Simulation summary

Crystal  Space group  System  Method  Remark  Result
CuO6PtSb2  R3, rhombohedral  -  WC  doubtful: it includes the strain energy of another functional's geometry  heat of formation -0.82 eV/atom
Al6NbTa  Amm2, orthorhombic  -  HSE  doubtful: it includes the strain energy of another functional's geometry  heat of formation -0.46 eV/atom
S3Sb2  Fddd, orthorhombic  -  r²SCAN  -  median photon energy of the optical transitions 2.562 eV
Li6O6U  R-3m, rhombohedral  -  r2SCAN+D4  -  ε(0) 6.6
CrRuFe2  P4/mmm  +1.6% uniaxial strain along [110]  GGA-PBEsol  doubtful  mean density of states in a window of roughly ±0.2 eV centred on EF 1.156 states/eV per atom; mean Fermi velocity ⟨vF⟩ 3.369 10⁵ m/s; spin polarization around the Fermi energy -30.94 %; max. atomic spin moment ms 1.330 Bohr magnetons; strain energy 3.401 meV atom⁻¹; uniaxial stress (+ tensile, − compressive) 6.016 GPa
KO3Ta  Pm-3m, cubic  +0.5% (110) biaxial strain  r2SCAN-L  -  strain energy 0.653 meV atom⁻¹; mean in-plane stress (negative in compression) 2.001 GPa
C6H18Si2Po  C2/c, monoclinic  -  PBE0  -  theoretical lowest direct bandgap 5.204 eV
Al3IrMo12  Fm-3, cubic  -  GGA-PBEsol  -  mean density of states in a window of roughly ±0.4 eV centred on EF 0.707 states/eV per atom
AuCl4K  P21/c, monoclinic  +0.8% [010] uniaxial strain  GGA-PBEsol  -  strain energy 0.017 meV atom⁻¹; uniaxial stress (+ tensile, − compressive) 0.076 GPa
Ir2PtNi  Pmm2  -  vdW-DF2  -  mean density of states in a window of roughly ±0.2 eV centred on EF 1.217 states/eV per atom; mean Fermi velocity ⟨vF⟩ 3.155 10⁵ m/s
BCdLiN2  I-4m2, tetragonal  -  PET-OMAD-S (machine-learned potential)  -  heat of formation -0.45 eV/atom
Ag5SeTe2  C2/c, monoclinic  -2.4% (001) biaxial strain  r²SCAN  -  largest Te–ligand distance in the first coordination shell 3.141 Å; (001) out-of-plane strain 1.663 %
CI3F  Pnma  at 4.5 GPa  r2SCAN+D3(BJ)  -  average volume per atom 25.6 Å³/atom
Ag2S3  R-3m, rhombohedral  -  HSE06+D3(BJ)  -  mean density of states in a window of roughly ±0.2 eV centred on EF 0.312 states/eV per atom
AlAuPtSc  F-43m, cubic  -  HSEsol+SOC  -  average volume per atom 16.3 Å³/atom
Co4MoTa5  P4/mmm, tetragonal  -  GGA-PBEsol  -  mean density of states in a window of roughly ±0.2 eV centred on EF 1.074 states/eV per atom